oxidative attack of H2O2 on the Ga–N bond of the Ga(OH)2(H2O)–NH2 cluster model of GaN in water, 3 further explicit waters, etchant at 1 mol/L, multistep oxidation; ωB97M-V/SMD//B3LYP-D4 (remark: this method missed its lab check; includes the metal's uptake of water; the metal may hold too few waters); ΔG(separated reactants → reactant complex) at 25 °C 9.3 kJ mol⁻¹; free energy of TS1 with respect to the isolated reactants at 25 °C (Ga–O formation with 2 H transfers) 62.1 kJ mol⁻¹; Gibbs free energy of the intermediate (bond intact, new non-water ligand on the metal) relative to the separated reactants at 25 °C 16.7 kJ mol⁻¹; relative Gibbs energy of the post-reaction complex (25 °C, separated reactants as zero) -71.5 kJ mol⁻¹
OH⁻-mediated W–O bond scission in the WO3 model cluster WO2(OH)-OWO2OH in water, 6 further explicit waters, etchant at 1 mol/L, hydrolysis; PBE0-D3(BJ)/SMD//B3LYP-D4 (remark: this method missed its lab check; includes the metal's uptake of water; the metal may hold too few waters; forms with a further bridge, which can be much lower, were left out); ΔG(separated reactants → reactant complex) at 25 °C -107.4 kJ mol⁻¹; G(TS) − ΣG(isolated reactants) for W–O bond cleavage at 25 °C -93.9 kJ mol⁻¹; relative Gibbs energy of the post-reaction complex (25 °C, separated reactants as zero) -107.8 kJ mol⁻¹
aqueous reaction of water with the SiGe model cluster SiH(GeH3)(SiH3)-GeH3 that breaks the Si–Ge bond, 3 further explicit waters, in pure water, associative path; PBE0-D3(BJ)/SMD//B3LYP-D4 (remark: this method missed its lab check); ΔG(separated reactants → reactant complex) at 25 °C 19.9 kJ mol⁻¹; G_rel of the 1st intermediate (adduct, T = 25 °C, referenced to separated reactants) 111.6 kJ mol⁻¹; relative Gibbs energy ΔG of INT2 (bond cleaved, incoming group bound to the central atom, 25 °C, separated reactants as zero) 109.2 kJ mol⁻¹; G(TS3, 2 H transfers) − ΣG(isolated reactants) at 25 °C 106.4 kJ mol⁻¹; relative Gibbs energy of the post-reaction complex (25 °C, separated reactants as zero) -3.4 kJ mol⁻¹
the aqueous cleavage of the B-O bond of B(OH)2-OSi(OH)3 (a cluster model of borosilicate glass) by H2O2 (keeping its O-O bond), 3 further explicit waters, etchant at 1 mol/L, associative path; r2SCAN-D4/SMD//B3LYP-D4 (remark: this method missed its lab check); ΔG(separated reactants → reactant complex) at 25 °C 9.9 kJ mol⁻¹; G_rel of the 1st intermediate (adduct, T = 25 °C, referenced to separated reactants) 31.7 kJ mol⁻¹; relative free energy of the second transition structure (H transfer) at 25 °C, with the sum of the isolated reactants set to zero 41.5 kJ mol⁻¹; ΔG of the second intermediate vs. separated reactants (adduct, 25 °C) 45.0 kJ mol⁻¹; Gibbs energy ΔG of the B–O bond-breaking transition state TS3 at 25 °C referenced to infinitely separated reactants 47.5 kJ mol⁻¹; relative Gibbs energy of the post-reaction complex (25 °C, separated reactants as zero) 14.9 kJ mol⁻¹
aqueous-phase Si–O bond scission in the SiO2 model cluster Si(OSiH3)2F-OSiH3 by H2O with the assistance of ethylenediamine (EDA), 3 further explicit waters, etchant at 1 mol/L, associative path; ωB97M-V/C-PCM//B3LYP-D4 (remark: this method missed its lab check); ΔG(separated reactants → reactant complex) at 25 °C 39.2 kJ mol⁻¹; G_rel of the Si–O bond-forming, H-transfer transition state TS1 (25 °C, zero at separated reactants) 38.7 kJ mol⁻¹; G_rel of the 1st intermediate (adduct, T = 25 °C, referenced to separated reactants) -4.1 kJ mol⁻¹; ΔG of the second intermediate vs. separated reactants (adduct, 25 °C) 27.6 kJ mol⁻¹; Gibbs energy ΔG of the Si–O bond-breaking transition state TS3 at 25 °C referenced to infinitely separated reactants 41.0 kJ mol⁻¹; relative Gibbs energy of the post-reaction complex (25 °C, separated reactants as zero) 23.0 kJ mol⁻¹
aqueous cleavage of the Si-O bond of Si(C3H7)(OH)2-OSiH3 (a cluster model of a low-k film or a silane's monolayer) by acid hydrolysis with H3O⁺, 3 further explicit waters, etchant at 1 mol/L, associative path; PBE0-D3(BJ)/SMD//B3LYP-D4 (remark: this method missed its lab check; probably too high, as the hydronium must stay beside the bond); ΔG(separated reactants → reactant complex) at 25 °C 24.7 kJ mol⁻¹; free energy of the adduct intermediate relative to the isolated reactants at 25 °C 90.7 kJ mol⁻¹; Gibbs energy of the Si–O cleavage/H-transfer transition state TS2 at 25 °C relative to the reactants at infinite separation 89.3 kJ mol⁻¹; relative Gibbs energy of the post-reaction complex (25 °C, separated reactants as zero) 44.3 kJ mol⁻¹
the aqueous cleavage of the Si-H bond of SiH(SiH3)2-H (a cluster model of silicon) by NH3, 3 further explicit waters, etchant at 1 mol/L, direct path with no adduct; PBE0-D3(BJ)/SMD//B3LYP-D4 (remark: this method missed its lab check); ΔG(separated reactants → reactant complex) at 25 °C 28.1 kJ mol⁻¹; Gibbs free energy of the intermediate (bond cleaved, new group on the central atom) relative to the separated reactants at 25 °C 142.8 kJ mol⁻¹; relative Gibbs energy of the post-reaction complex (25 °C, separated reactants as zero) 22.2 kJ mol⁻¹
Ge–H bond scission by H2F3⁻(aq) in the GeH(GeH3)2-H cluster model of germanium, 3 further explicit waters, etchant at 1 mol/L, direct path with no adduct; ωB97M-V/SMD//B3LYP-D4 (remark: this method missed its lab check); ΔG(separated reactants → reactant complex) at 25 °C 28.9 kJ mol⁻¹; free energy barrier measured from the isolated reactants at 25 °C for forming Ge–F and breaking Ge–H with H transfer 134.6 kJ mol⁻¹; relative Gibbs energy of the post-reaction complex (25 °C, separated reactants as zero) 19.0 kJ mol⁻¹
Si–Cl bond rupture by F⁻(aq) in the post-halogen-etch silicon model cluster Si(SiH3)3–Cl, 4 further explicit waters, etchant at 1 mol/L, associative path; ωB97M-V/SMD//B3LYP-D4 (remark: this method missed its lab check); ΔG(separated reactants → reactant complex) at 25 °C 24.5 kJ mol⁻¹; free energy of the adduct intermediate relative to the isolated reactants at 25 °C -28.0 kJ mol⁻¹; relative Gibbs energy of the post-reaction complex (25 °C, separated reactants as zero) -37.0 kJ mol⁻¹
In–P bond scission in InCl2(H2O)-PH2, a molecular model of InP, via acidic hydrolysis with H3O⁺ in water, 3 further explicit waters, etchant at 1 mol/L, hydrolysis; ωB97M-V/C-PCM//B3LYP-D4 (remark: this method missed its lab check; includes the metal's uptake of water; the metal may hold too few waters); ΔG(separated reactants → reactant complex) at 25 °C 30.6 kJ mol⁻¹; free energy ΔG at 25 °C of the first activated complex, for transfer of H, taking the separated reactants as zero 77.9 kJ mol⁻¹; G(intermediate) − G(separated reactants) at 25 °C (bond intact, no new metal-bound group other than water) -9.4 kJ mol⁻¹; Gibbs energy at 25 °C of the second transition state, where the indium–phosphorus bond breaks, referenced to infinitely separated reactants 15.3 kJ mol⁻¹; relative Gibbs energy of the post-reaction complex (25 °C, separated reactants as zero) -1.4 kJ mol⁻¹
SiON wet-etch step in which HF2⁻ cleaves the Si-O bond of the model cluster Si(NHSiH3)(OSiH3)(OH)-OSiH3 in water, 3 further explicit waters, etchant at 1 mol/L, associative path; ωB97M-V/C-PCM//B3LYP-D4 (remark: this method missed its lab check); ΔG(separated reactants → reactant complex) at 25 °C 17.0 kJ mol⁻¹; ΔG‡(TS1) vs. separated reactants (Si–F formation, 25 °C) 49.7 kJ mol⁻¹; G_rel of the 1st intermediate (adduct, T = 25 °C, referenced to separated reactants) 31.8 kJ mol⁻¹; ΔG of the second intermediate vs. separated reactants (adduct, 25 °C) 32.9 kJ mol⁻¹; Gibbs energy ΔG of the Si–O bond-breaking transition state TS3 at 25 °C referenced to infinitely separated reactants 44.9 kJ mol⁻¹; relative Gibbs energy of the post-reaction complex (25 °C, separated reactants as zero) 18.2 kJ mol⁻¹
Si–O bond cleavage in Si(OH)3-OSiH3 (a cluster model of SiO2) by H2O2 in aqueous solution with the reagent's O–O bond left intact, 3 further explicit waters, etchant at 1 mol/L, associative path; DLPNO-CCSD(T)/CBS//B3LYP-D4 plus ωB97M-V/SMD solvation (remark: this method missed its lab check); ΔG(separated reactants → reactant complex) at 25 °C 25.1 kJ mol⁻¹; free energy of the adduct intermediate relative to the isolated reactants at 25 °C 87.3 kJ mol⁻¹; Gibbs energy of the Si–O cleavage/H-transfer transition state TS2 at 25 °C relative to the reactants at infinite separation 98.2 kJ mol⁻¹; relative Gibbs energy of the post-reaction complex (25 °C, separated reactants as zero) 52.6 kJ mol⁻¹